PBEsol + a wind-force scattering model gives the exchange of a solute Cu atom with a neighboring W vacancy in W (tungsten) in Im-3m (jump vector (0.5, 0.5, 0.5) in fractional coordinates, jump length 2.74 Å) (remark: the same calculation in r2SCAN missed its lab check; its sign is often wrong in transition metals) an electromigration wind-force coefficient K, Z*_wind × ρ, with j parallel to the jump vector (negative = force in the direction of electron flow) of -66 μΩ-cm. r²SCAN + a wind-force scattering model gives the hop of a host Cu atom into an adjacent Cu vacancy in CuAl intermetallic in C2/m (Cu(2a) → Cu(4i) jump, d = 2.54 Å, fractional displacement (0.26, 0, 0.24), 4i site with nearest neighbor Al at 2.38 Å, β = 125°) (remark: this method missed its lab check) an electromigration wind-force coefficient K, Z*_wind × ρ, with j parallel to the jump vector (negative = force in the direction of electron flow) of -92 μΩ-cm. RPBE + a wind-force scattering model gives the hop of a host Pt atom into an adjacent Pt vacancy in PtSi (platinum silicide) in Pnma (jump vector (0.01, -0.5, -0.38) in fractional coordinates, jump length 2.9 Å) (remark: the same calculation in r2SCAN missed its lab check; the crystal distorts easily, so it may depend on the cell; its sign is often wrong in transition metals) an electromigration wind-force coefficient K, Z*_wind × ρ, with j parallel to the jump vector (negative = force in the direction of electron flow) of -290 μΩ-cm. PBEsol + a wind-force scattering model predicts that the hop of a host Si atom into an adjacent Si vacancy in CoSi (cobalt monosilicide) in P213 (jump vector (-0.19, 0.31, 0.5) in fractional coordinates, jump length 2.71 Å) (remark: the same calculation in r2SCAN missed its lab check; the scattering model may not suit this case; may be far off, as the crystal has few carriers; not relaxed in its magnetic state; its sign is often wrong in transition metals) has an electromigration wind-force coefficient K, Z*_wind × ρ, with j parallel to the jump vector (negative = force in the direction of electron flow) of 54 μΩ-cm. LAK + a wind-force scattering model gives the hop of a host Si atom into an adjacent Si vacancy in TaSi2 (tantalum disilicide) in P6222 (jump vector (0.32, 0.16, 0.33) in fractional coordinates, jump length 2.55 Å) (remark: the same calculation in r2SCAN missed its lab check; its sign is often wrong in transition metals) an electromigration wind-force coefficient K, Z*_wind × ρ, with j parallel to the jump vector (negative = force in the direction of electron flow) of -83 μΩ-cm. RPBE + a wind-force scattering model predicts that the jump of one host Ti atom into a neighboring Ti vacancy in TiSi in Pnma (3.23 Å jump with fractional vector 0.15, 0.5, 0.5) (remark: the same calculation in r2SCAN missed its lab check; may be far off, as the crystal has few carriers; its sign is often wrong in transition metals) has an electromigration wind-force coefficient K, Z*_wind × ρ, with j parallel to the jump vector (negative = force in the direction of electron flow) of -139 μΩ-cm. RPBE + a wind-force scattering model predicts that the jump of one solute Pd atom into a neighboring Nb vacancy in Nb in Im-3m (2.86 Å jump with fractional vector 0.5, 0.5, 0.5) (remark: the same calculation in r2SCAN missed its lab check; its sign is often wrong in transition metals) has an electromigration wind-force coefficient K, Z*_wind × ρ, with j parallel to the jump vector (negative = force in the direction of electron flow) of 44 μΩ-cm. r²SCAN + a wind-force scattering model predicts that the hop of a host Si atom into an adjacent Si vacancy in Mo5Si3 (pentamolybdenum trisilicide) in I4/mcm (atom moving 3.79 Å from the Si(8h) to the Si(4a) position, Δr = (-0.17, -0.33, 0.25) in units of the cell vectors) (remark: this method missed its lab check; its sign is often wrong in transition metals) has an electromigration wind-force coefficient K, Z*_wind × ρ, with j parallel to the jump vector (negative = force in the direction of electron flow) of 117 μΩ-cm. r²SCAN + a wind-force scattering model gives the exchange of a solute Hf atom with a neighboring Rh vacancy in Rh (metallic rhodium) in Fm-3m (jump vector (0, 0.5, 0.5) in fractional coordinates, jump length 2.69 Å) (remark: this method missed its lab check; its sign is often wrong in transition metals) an electromigration wind-force coefficient K, Z*_wind × ρ, with j parallel to the jump vector (negative = force in the direction of electron flow) of 65 μΩ-cm. r²SCAN + a wind-force scattering model predicts that the hop of a host Si atom into an adjacent Si vacancy in TiSi2 (titanium disilicide) in Cmcm (migration path of length 3.15 Å and fractional vector [0, -0.19, 0.5], initial site Si 4c with closest neighbor Si at 2.38 Å, final site Si 4c with closest neighbor Si at 2.51 Å) (remark: this method missed its lab check; the scattering model may not suit this case; the calculated sign isn't robust; its sign is often wrong in transition metals) has an electromigration wind-force coefficient K, Z*_wind × ρ, with j parallel to the jump vector (negative = force in the direction of electron flow) of -10 μΩ-cm, a K (= Z*w·ρ, I ∥ b, negative along the electron flow) of 25 μΩ-cm and a wind effective valence multiplied by resistivity, K, for current flow parallel to c (negative sign for a wind force along the electron flow) of -85 μΩ-cm. LAK + a wind-force scattering model gives the jump of one host Al atom into a neighboring Al vacancy in Al8Mo3 in C2/m (2.69 Å jump with fractional vector 0.04, -0.5, -0.19, from the 4i Al site whose nearest neighbor is Al at 2.65 Å to the 4i Al site whose nearest neighbor is Al at 2.68 Å, cell with β = 101°) (remark: the same calculation in r2SCAN missed its lab check; the scattering model may not suit this case; may be far off, as the crystal has few carriers; the calculated sign isn't robust; its sign is often wrong in transition metals) an electromigration wind-force coefficient K, Z*_wind × ρ, with j parallel to the jump vector (negative = force in the direction of electron flow) of -1183 μΩ-cm. PBEsol + a wind-force scattering model gives the exchange of a solute Ni atom with a neighboring Ru vacancy in Ru (ruthenium metal) in P63/mmc (jump vector (1, 1, 0) in fractional coordinates, jump length 2.7 Å) (remark: the same calculation in r2SCAN missed its lab check; its sign is often wrong in transition metals) an electromigration wind-force coefficient K, Z*_wind × ρ, with j parallel to the jump vector (negative = force in the direction of electron flow) of -24 μΩ-cm. PBEsol + a wind-force scattering model gives the hop of a host Si atom into an adjacent Si vacancy in ScSi (scandium monosilicide) in Cmcm (jump vector (-1, 0, 0) in fractional coordinates, jump length 3.99 Å) (remark: the same calculation in r2SCAN missed its lab check; not relaxed in its magnetic state; its sign is often wrong in transition metals) an electromigration wind-force coefficient K, Z*_wind × ρ, with j parallel to the jump vector (negative = force in the direction of electron flow) of -226 μΩ-cm. r²SCAN + a wind-force scattering model gives the exchange of a solute Mo atom with a neighboring Au vacancy in Au (gold) in Fm-3m (jump vector (0, 0.5, 0.5) in fractional coordinates, jump length 2.92 Å) (remark: this method missed its lab check; the functionals differ widely; not relaxed in its magnetic state; may depend on the cell's size) an electromigration wind-force coefficient K, Z*_wind × ρ, with j parallel to the jump vector (negative = force in the direction of electron flow) of -269 μΩ-cm. r²SCAN + a wind-force scattering model predicts that the hop of a host Rh atom into an adjacent Rh vacancy in rhodium silicide Rh2Si in Pnma (migration path of length 2.8 Å and fractional vector [-0.18, -0.5, -0.23], initial site Rh 4c with closest neighbor Si at 2.47 Å, final site Rh 4c with closest neighbor Si at 2.39 Å) (remark: this method missed its lab check; its sign is often wrong in transition metals) has an electromigration wind-force coefficient K, Z*_wind × ρ, with j parallel to the jump vector (negative = force in the direction of electron flow) of -60 μΩ-cm, a K (= Z*w·ρ, I ∥ b, negative along the electron flow) of -79 μΩ-cm and a wind effective valence multiplied by resistivity, K, for current flow parallel to c (negative sign for a wind force along the electron flow) of -102 μΩ-cm. LAK + a wind-force scattering model predicts that the hop of a host Si atom into an adjacent Si vacancy in RhSi (rhodium silicide) in P213 (jump vector (0.18, 0.32, 0.5) in fractional coordinates, jump length 2.9 Å) (remark: the same calculation in r2SCAN missed its lab check; the scattering model may not suit this case; may be far off, as the crystal has few carriers; its sign is often wrong in transition metals) has an electromigration wind-force coefficient K, Z*_wind × ρ, with j parallel to the jump vector (negative = force in the direction of electron flow) of 76 μΩ-cm. RPBE + a wind-force scattering model predicts that the hop of a host Ru atom into an adjacent Ru vacancy in Ru2Al3 intermetallic in I4/mmm (jump vector (0, -1, 0) in fractional coordinates, jump length 3.08 Å) (remark: the same calculation in r2SCAN missed its lab check; its sign is often wrong in transition metals) has an electromigration wind-force coefficient K, Z*_wind × ρ, with j parallel to the jump vector (negative = force in the direction of electron flow) of -549 μΩ-cm. PBEsol + a wind-force scattering model gives the jump of one host Pd atom into a neighboring Pd vacancy in Pd2Al3 in P-3m1 (4.3 Å jump with fractional vector 0.33, 0.67, 0.69) (remark: the same calculation in r2SCAN missed its lab check; its sign is often wrong in transition metals; the jump passes through an intermediate minimum) an electromigration wind-force coefficient K, Z*_wind × ρ, with j parallel to the jump vector (negative = force in the direction of electron flow) of -240 μΩ-cm. RPBE + a wind-force scattering model predicts that the jump of one solute Pd atom into a neighboring Ta vacancy in Ta in Im-3m (2.86 Å jump with fractional vector 0.5, 0.5, 0.5) (remark: the same calculation in r2SCAN missed its lab check; its sign is often wrong in transition metals) has an electromigration wind-force coefficient K, Z*_wind × ρ, with j parallel to the jump vector (negative = force in the direction of electron flow) of 40 μΩ-cm. PBEsol + a wind-force scattering model gives the jump of one host Al atom into a neighboring Al vacancy in Pt2Al3 in P-3m1 (3.04 Å jump with fractional vector 0.33, 0.67, -0.35, from the 1a Al site to the 2d Al site) (remark: the same calculation in r2SCAN missed its lab check; its sign is often wrong in transition metals) an electromigration wind-force coefficient K, Z*_wind × ρ, with j parallel to the jump vector (negative = force in the direction of electron flow) of -41 μΩ-cm. PBEsol + a wind-force scattering model predicts that the exchange of a solute Hf atom with a neighboring Cu vacancy in Cu (copper) in Fm-3m (jump vector (0, 0.5, 0.5) in fractional coordinates, jump length 2.53 Å) (remark: the same calculation in r2SCAN missed its lab check; may depend on the cell's size) has an electromigration wind-force coefficient K, Z*_wind × ρ, with j parallel to the jump vector (negative = force in the direction of electron flow) of -205 μΩ-cm. r²SCAN + a wind-force scattering model predicts that the hop of a host Al atom into an adjacent Al vacancy in Al3Nb (niobium trialuminide) in I4/mmm (initial site Al 2b, final site Al 4d, hop distance 2.88 Å, jump vector [-0.5, 0, -0.25] in crystal coordinates, Strukturbericht D0_22) (remark: this method missed its lab check; the scattering model may not suit this case; may be far off, as the crystal has few carriers; the calculated sign isn't robust; its sign is often wrong in transition metals) has an electromigration wind-force coefficient K, Z*_wind × ρ, with j parallel to the jump vector (negative = force in the direction of electron flow) of -29 μΩ-cm, a wind effective valence multiplied by resistivity, K, for current flow parallel to c (negative sign for a wind force along the electron flow) of -17 μΩ-cm and an electron-wind coefficient K, wind effective charge times resistivity, for current perpendicular to c (negative for a force along the electron flow) of -45 μΩ-cm. PBEsol + a wind-force scattering model gives the exchange of a solute Mn atom with a neighboring Ag vacancy in Ag (elemental silver) in Fm-3m (jump vector (0, 0.5, 0.5) in fractional coordinates, jump length 2.9 Å) (remark: the same calculation in r2SCAN missed its lab check) an electromigration wind-force coefficient K, Z*_wind × ρ, with j parallel to the jump vector (negative = force in the direction of electron flow) of -84 μΩ-cm. r²SCAN + a wind-force scattering model gives the exchange of a solute Co atom with a neighboring Ir vacancy in Ir (iridium) in Fm-3m (jump vector (0, 0.5, 0.5) in fractional coordinates, jump length 2.72 Å) (remark: this method missed its lab check; the saddle point is unconfirmed; rough, as its electronic state may switch along the path; its sign is often wrong in transition metals) an electromigration wind-force coefficient K, Z*_wind × ρ, with j parallel to the jump vector (negative = force in the direction of electron flow) of 40 μΩ-cm.